Calculated properties

Pd2Ag3LiH4 (Amm2) was studied in r2SCAN meta-GGA (remark: doubtful: the cell and its end members may not have kept one structure), where its mixing enthalpy with respect to I4/mmm Li2PdH2 and I4/mmm Ag2PdH2 equals -3.099 meV atom⁻¹.